DFT results

With r2SCAN+rVV10, we obtain for atomic H adsorbed on TiN(111), with a full layer of F in the places of the next N (θ = 1.08 nm⁻²) (remark: an idealized termination; a bond of the surface opens) a slab deformation energy of 1.09 eV, an interaction energy between the distorted adsorbate and distorted surface of -2.55 eV, an E_ads,nl (nonlocal dispersion part of the adsorption energy) of -0.05 eV, a zero-point vibrational energy difference upon adsorption of 0.23 eV and a maximum adsorbate vibrational wavenumber (harmonic approximation) of 1603 cm^-1.
Calculations on SiMe3(OMe) adsorbed on Ru(0001), with a full layer of H in fcc hollows (coverage 0.99 per nm², intact) with r2SCAN+rVV10 yield a slab deformation energy of 0.00 eV, an adsorbate strain energy (distortion/interaction analysis) of 0.01 eV, an interaction energy between the distorted adsorbate and distorted surface of -0.54 eV and an E_ads,nl (nonlocal dispersion part of the adsorption energy) of -0.42 eV.
Calculations on (benzene)(1,3-cyclohexadiene)ruthenium adsorbed on amorphous HfO2 with 6.7 OH per nm² (molecular adsorption, coverage 0.84 nm⁻²) with r2SCAN+rVV10 (remark: one small patch, and a learned potential made the glass) yield a slab deformation energy of 0.04 eV, an adsorbate strain energy (distortion/interaction analysis) of 0.03 eV, an interaction energy between the distorted adsorbate and distorted surface of -1.28 eV and an E_ads,nl (nonlocal dispersion part of the adsorption energy) of -0.77 eV.
With r2SCAN+rVV10, we obtain for HF adsorbed on the α-quartz SiO2 (0001) surface (9.7 geminal silanols nm⁻²) (molecular adsorption, coverage 0.70 nm⁻²) a slab deformation energy of 0.26 eV, an adsorbate strain energy (distortion/interaction analysis) of 0.08 eV, an interaction energy between the distorted adsorbate and distorted surface of -0.92 eV, an E_ads,nl (nonlocal dispersion part of the adsorption energy) of -0.05 eV, a zero-point vibrational energy difference upon adsorption of 0.08 eV and a maximum adsorbate vibrational wavenumber (harmonic approximation) of 3027 cm^-1.
Calculations on SiMe3(NMe2) adsorbed on bare rutile TiO2(110) (coverage 0.87 per nm², intact) with r2SCAN+rVV10 yield a slab deformation energy of 0.43 eV, an adsorbate strain energy (distortion/interaction analysis) of 0.37 eV, an interaction energy between the distorted adsorbate and distorted surface of -1.97 eV and an E_ads,nl (nonlocal dispersion part of the adsorption energy) of -0.63 eV.
Calculations on CH2F2 adsorbed on Si(100)-(2×1), with one Cl on each dimer atom (coverage 0.85 per nm², intact) with r2SCAN+rVV10 yield a slab deformation energy of 0.00 eV, an adsorbate strain energy (distortion/interaction analysis) of 0.00 eV, an interaction energy between the distorted adsorbate and distorted surface of -0.19 eV, an E_ads,nl (nonlocal dispersion part of the adsorption energy) of -0.11 eV, a zero-point vibrational energy difference upon adsorption of 0.02 eV and a maximum adsorbate vibrational wavenumber (harmonic approximation) of 3112 cm^-1.
Calculations on NH3 adsorbed on β-Si3N4(0001) with 6.0 NH2 and 6.0 NH per nm² (coverage 0.67 per nm², intact) with r2SCAN+rVV10 yield a slab deformation energy of 0.19 eV, an adsorbate strain energy (distortion/interaction analysis) of 0.00 eV, an interaction energy between the distorted adsorbate and distorted surface of -0.49 eV, an E_ads,nl (nonlocal dispersion part of the adsorption energy) of -0.12 eV, a zero-point vibrational energy difference upon adsorption of 0.08 eV and a maximum adsorbate vibrational wavenumber (harmonic approximation) of 3564 cm^-1.
Calculations on H2S/Mo(110), clean surface (molecular adsorption, coverage 0.89 nm⁻²) with r2SCAN+rVV10 (remark: at best metastable, as a reacted form is lower in r2SCAN+rVV10) yield a slab deformation energy of 0.10 eV, an adsorbate strain energy (distortion/interaction analysis) of 0.02 eV, an interaction energy between the distorted adsorbate and distorted surface of -1.47 eV, an E_ads,nl (nonlocal dispersion part of the adsorption energy) of -0.23 eV, a zero-point vibrational energy difference upon adsorption of 0.09 eV and a maximum adsorbate vibrational wavenumber (harmonic approximation) of 2441 cm^-1.
Calculations on iPrOH adsorbed on bare NiAl(110) (molecular adsorption, coverage 1.08 nm⁻²) with r2SCAN+rVV10 yield a slab deformation energy of 0.07 eV, an adsorbate strain energy (distortion/interaction analysis) of 0.11 eV, an interaction energy between the distorted adsorbate and distorted surface of -1.12 eV and an E_ads,nl (nonlocal dispersion part of the adsorption energy) of -0.29 eV.
Calculations on SiHMe3 adsorbed on bare Ti(0001) (molecular adsorption, coverage 0.84 nm⁻²) with r2SCAN+rVV10 (remark: the slab's magnetism is unchecked; the slab's magnetism is probably much exaggerated; at best metastable, as a reacted form is lower in r2SCAN+rVV10) yield a slab deformation energy of 0.01 eV, an adsorbate strain energy (distortion/interaction analysis) of 0.14 eV, an interaction energy between the distorted adsorbate and distorted surface of -0.91 eV and an E_ads,nl (nonlocal dispersion part of the adsorption energy) of -0.39 eV.
With r2SCAN+rVV10, we obtain for octafluorocyclobutane adsorbed on bare Si0.5Ge0.5(100), with buckled dimers (p(2×2)) (molecular adsorption, coverage 0.82 nm⁻²) (remark: one random arrangement of the alloy) a slab deformation energy of 0.00 eV, an adsorbate strain energy (distortion/interaction analysis) of 0.00 eV, an interaction energy between the distorted adsorbate and distorted surface of -0.42 eV and an E_ads,nl (nonlocal dispersion part of the adsorption energy) of -0.31 eV.
With r2SCAN+rVV10, we obtain for H2Se adsorbed on a free monolayer of MoS2 (coverage 0.72 per nm², intact) a slab deformation energy of 0.00 eV, an adsorbate strain energy (distortion/interaction analysis) of 0.00 eV, an interaction energy between the distorted adsorbate and distorted surface of -0.19 eV, an E_ads,nl (nonlocal dispersion part of the adsorption energy) of -0.13 eV, a zero-point vibrational energy difference upon adsorption of 0.02 eV and a maximum adsorbate vibrational wavenumber (harmonic approximation) of 2418 cm^-1.